crystal & symmetry & functional & result \\
\hline
Cd$_4$GeSe$_6$ & No. 9 & r2SCAN+rVV10 & mean Bader charge (Cd) 0.84 e; mean Bader charge (Ge) 1.05 e; mean Bader charge (Se) -0.73 e \\
In$_2$La$_3$Ru$_2$ & No. 62 & r²SCAN & mean Bader charge (La) 1.11 e; mean Bader charge (Ru) -1.31 e; mean Bader charge (In) -0.36 e \\
F$_5$MoORb$_2$ & No. 107 & r2SCAN+U & mean Bader charge (Rb) 0.92 e; mean Bader charge (Mo) 2.78 e; mean Bader charge (O) -0.92 e; mean Bader charge (F) -0.74 e \\
CuKS$_3$Sc & No. 11 & r²SCAN & mean Bader charge (K) 0.83 e; mean Bader charge (Cu) 0.58 e; mean Bader charge (Sc) 1.86 e; mean Bader charge (S) -1.09 e \\
Ca$_3$Ru$_2$O$_7$ (bilayer calcium ruthenate) & No. 13 & r²SCAN & mean Bader charge (Ca) 1.60 e; mean Bader charge (Ru) 1.83 e; mean Bader charge (O) -1.21 e \\
NaCd2OsO6 & P21/c & r²SCAN & mean Bader charge (Na) 0.88 e; mean Bader charge (Cd) 1.36 e; mean Bader charge (Os) 2.78 e; mean Bader charge (O) -1.06 e \\
C$_{13}$H$_9$IN$_2$O$_2$ & No. 2 & r2SCAN+rVV10 & mean Bader charge (C) 0.08 e; mean Bader charge (H) 0.08 e; mean Bader charge (O) -0.50 e; mean Bader charge (N) -0.46 e; mean Bader charge (I) 0.13 e \\
AgLa$_4$ & No. 139 & r²SCAN & mean Bader charge (La) 0.35 e; mean Bader charge (Ag) -1.39 e \\
SnN7H16Se3 & P-1 & r2SCAN+rVV10 & mean Bader charge (Sn) 1.25 e; mean Bader charge (N) -0.79 e; mean Bader charge (H) 0.43 e; mean Bader charge (Se) -0.88 e \\
As$_2$S$_3$ (diarsenic trisulfide) & No. 166 & r2SCAN+rVV10 & mean Bader charge (As) 0.89 e; mean Bader charge (S) -0.59 e \\
Au$_4$BaGe$_{12}$ & No. 204 & r²SCAN & mean Bader charge (Ba) 1.31 e; mean Bader charge (Au) -0.78 e; mean Bader charge (Ge) 0.15 e \\
GaNi$_{12}$Sb$_3$ & No. 123 & r²SCAN & mean Bader charge (Ni) -0.12 e; mean Bader charge (Ga) 0.43 e; mean Bader charge (Sb) 0.34 e \\